DFT results

According to r2SCAN meta-GGA, CaCu₄Ga (space group Cmmm) has a mean Ca Bader volume of 13.2 Å^3, a mean Cu Bader volume of 15.3 Å^3 and a mean Ga Bader volume of 17.3 Å^3.
At the r2SCAN meta-GGA level, the Mössbauer signal from 99Ru nuclei in O₁₂Ru₃Sr (space group R3c) shows an isomeric shift of ruthenium referred to Ru metal of 0.86 mm/s, a quadrupolar coupling constant at the Ru nucleus of -0.77 mm/s, an electric field gradient (EFG) Vzz at ruthenium nuclei of -9.90 ×10²¹ V/m² and a η of the EFG at Ru of 0.46.
At the r²SCAN+rVV10 level, Co₂PdTe₆ (space group P3̄1m) shows a Pd NQCC (absolute value) of 19.5 MHz, a highest zero-field quadrupole resonance frequency of the Pd nuclei of 5.86 MHz, an electric field gradient (EFG) Vzz at tellurium nuclei of 15.9 ×10²¹ V/m² and a η of the EFG at Te of 0.44.
At the r2SCAN meta-GGA level, AlNi₄Y₄ (space group C2/m) shows an Y 4d partial density of states at the Fermi level per eV per Y atom of 0.83, a Ni 3d partial density of states at the Fermi level per eV per Ni atom of 0.49 and an Al 3p partial density of states at the Fermi level per eV per Al atom of 0.77.